Calculated properties

With B3LYP-D4/C-PCM, we obtain for Al–N bond cleavage in Al(OH)F(H2O)-NHAl(OH)2(H2O) (a cluster model of AlN) by OH⁻ in aqueous solution (with 3 extra water molecules treated explicitly, 1 mol L⁻¹ etchant, via hydrolysis) (remark: this method missed its lab check; the metal has fewer neighbors than in many solids, so may react far more easily than its film; the metal may hold too few waters; ωB97M-V's barriers on metals are below measured ones; forms with a further bridge, which can be much lower, were left out) a ΔG at 25 °C from the lower to the upper of the two points defining the ωB97M-V barrier of 52.1 kJ/mol. With PBEsol ΔSCF on r²SCAN+rVV10 geometries, we obtain for an O atom (in C4H10O3P; bonded to P, and to Hf of the surface) of reacted BuPO3H2 (split into C4H10O3P (on Hf) and H (on O)) on a-HfO2 (6.7 OH/nm²) (areal coverage of 0.42 per square nanometer) (remark: not checked against measurements; one small patch, and a learned potential made the glass; other products may be lower) a core-level O 1s binding-energy shift (relative to O bonded to P in gaseous BuPO3H2) of -1.02 eV. Calculations on the reaction Ge-O-H* + InMe3 → Ge-O-InMe2* + CH4 (next cycle's ligand exchange; following O-H* + GeCl4 → O-GeCl3* + HCl and then O-GeCl3* + H2O → O-GeCl2(OH)* + HCl and then O-GeCl2(OH)* + H2O → O-GeCl(OH)2* + HCl and then O-GeCl(OH)2* + H2O → O-Ge(OH)3* + HCl; the grafted Ge is bonded to one O of the surface) on (101) face of α-cristobalite (SiO2) bearing 4.9 single silanols (≡Si–OH) per square nanometre (lateral cell size 1.63 nm²) with HSE06-D3(BJ)//r²SCAN+rVV10 (remark: not checked against measurements) yield an initial-state adsorption energy ΔE_ads (negative if energetically favourable) of -0.90 eV, a reaction energy from separated reactants to separated products of -1.58 eV, an energy of the separated products relative to the separated reactants for the best site identified of -1.76 eV, a reaction energy ΔE_r before product desorption, referenced to the separated reactants of -1.71 eV and a desorption energy of the gas-phase product of 0.13 eV. With DD-PBE0 on HSE06 geometries, we obtain for a Si–vacancy defect pair (SiHf–VO) in hafnon (hafnium(IV) silicate) (charge -1, spin 1/2, about C1 symmetry, nucleus: Hf with 7 O at 2.06 to 2.32 Å, 3.92 Å from the atom with the most spin) (remark: the isotropic part lacks core polarization) an isotropic hyperfine coupling constant of ¹⁷⁷Hf of 2.12 MHz and a ¹⁷⁷Hf anisotropic hyperfine parameter b (A∥ = a + 2b) of 0.76 MHz. Calculations on the Nb(110) surface carrying 19.6 adsorbed fluorine atoms per nm², with no termination before adsorption (A = 0.92 nm² per surface cell) with RPBE//r²SCAN+rVV10 (remark: a rebuilt layer, which a real surface needn't reach; r2SCAN+rVV10 missed its lab check on level shifts) yield a work function Φ of 5.52 eV and a change in surface work function compared with the surface before modification of 1.14 eV. With DD-r²SCAN, we obtain for Si on Ga's site next to Zn on Ga's site in beta-Ga2O3 in C2/m (in its lowest form at each charge) (remark: not checked against measurements) a (1+/0) thermodynamic transition level above the valence band edge of 1.44 eV, a pressure derivative of the (+1/0) level position above the valence-band maximum of -11 meV/GPa and a pressure derivative of the (+1/0) level depth below the conduction-band minimum of 56 meV/GPa. With rev-vdW-DF2, we obtain for the band of the antisymmetric N-H stretch of NH2 bonded to Hf and Si (one mode per cell) at the reacting site after the step N-Hf(NH2)(NMe2)2* + NH3 → N-Hf(NH2)2(NMe2)* + HNMe2 (earlier: Hf(NMe2)4 binds at N-H and loses NMe2 as HNMe2, then NH3 replaces the grafted group's NMe2 with NH2, releasing HNMe2) on β-Si3N4(0001) with 6.0 NH2/nm² and 6.0 NH/nm² (A_cell = 1.5 nm²) (remark: such values missed their lab check in r2SCAN+rVV10; the product may have lower forms) a harmonic wavenumber of 3430 cm^-1. Calculations on the removal of one surface atom as SiBr2(g) on initially bare Si(111), with adatoms and rest atoms (2×2), after adsorbing 11.7 Br per nm² (1.53 nm² cell) with r²SCAN+rVV10 (remark: not checked against measurements; a rebuilt layer, which a real surface needn't reach; an upper bound; this coverage is unstable against its neighbours, or a lower structure was missed) yield a removal energy at the easiest site found, with any ligands taken from the surface of 1.06 eV. Calculations on an In–Li defect pair (InGa–LiGa) in wurtzite gallium mononitride in P63mc, No. 186 (net charge -1, electron spin 1/2, roughly Cs local symmetry) with PBEsol on HSE06 geometries yield a total net spin on gallium atoms of 0.00 electrons, a total net spin on indium atoms of 0.01 electrons, a total net spin on lithium atoms of 0.02 electrons and a total net spin on nitrogen atoms of 0.98 electrons. Calculations on Nb on Zr's site next to interstitial O in monoclinic ZrO2 in P21/c (charge 0, spin 1/2, about C1 symmetry, nucleus: Zr with 7 O at 2.06 to 2.30 Å, 3.13 Å from the atom with the most spin) with r²SCAN on HSE06 geometries (remark: this charge is never the stable one; the isotropic part is numerically unsure by about 3 MHz; the isotropic part lacks core polarization; in a test radical the isotropic part was over 25% off the all-electron value) yield an isotropic component of the ⁹¹Zr hyperfine tensor of 6.09 MHz. With r²SCAN+rVV10, we obtain for the reaction Si-O + CH3OH → Si-OCH3 + H-O of one molecule with one Si-O bond in amorphous SiOCN (hydrogen content 11 at.%, cell composition Si40O40N18C10H14) (pre-reaction complex at one 1.63 Å bond chosen for a low-energy transition state, attacked Si bonded to 4 O, leaving O bonded to 2 Si, Si–O–Si angle 144°) (remark: the glass is a bond-switching model) an internuclear distance r between the attacked silicon and the leaving oxygen of 1.63 Å, a distance from the molecule-derived O to the attacked Si site of 4.99 Å, a r(O_mol···H_transferred) of 0.97 Å and an O(leaving)–H(transferred) distance of 5.32 Å. With DFT (PBEsol), we obtain for H/Ru(10-10) (single adatom) a closest Ru separation at the diffusion saddle point (lowest-barrier hop) of 1.75 Å, a height h at the TS of the most favorable hop, above the top atom of the clean surface of 0.89 Å, a Bader charge at the saddle point of the lowest-barrier hop of -0.19 e and a magnitude of the adatom's Hirshfeld spin moment at the transition state of the lowest-barrier hop of 0.00 μ_B. With r²SCAN+rVV10 on rev-vdW-DF2 geometries, we obtain for an ordered monolayer of the amine C8H19N (R-NH2 → RNH2*, R = octyl) on bare RuAl(110) (5.32 molecules per nm², 2 per cell) (remark: this kind of calculation missed its lab check; r2SCAN+rVV10's magnetism here may be an artefact; such changes were mostly too negative; its size may be too small, as electrons may leak into the layer) a work function shift ΔΦ on coating of -3.25 eV. Calculations on Re/Rh(100) (single adatom) with DFT (PBEsol) (remark: the same calculation in r2SCAN+rVV10 missed its lab check on metal adatoms; the adatom is metastable, as it's lower once it enters or rearranges the surface) yield an adsorption energy referenced to the isolated gas-phase atom (negative if bound) of -7.095 eV. With r²SCAN+rVV10//rev-vdW-DF2, we obtain for the elementary step CHC(CF3)O* + * → CC(CF3)O* + H* on Ir(100) (remark: the same calculation in rev-vdW-DF2 missed its lab check) an activation energy from the adsorbed reactant of 1.03 eV. Calculations on an interstitial Co atom (Co_i) in corundum (aluminum(III) oxide) (charge 0, spin 1/2, about C1 symmetry, nucleus: Al with 6 O at 1.89 to 1.95 Å, 2.31 Å from the atom with the most spin) with r²SCAN on HSE06 geometries (remark: this charge is never the stable one) yield an e²qQ/h of ²⁷Al of -4.15 MHz and a net spin within the atom's Voronoi cell of -0.004 electrons.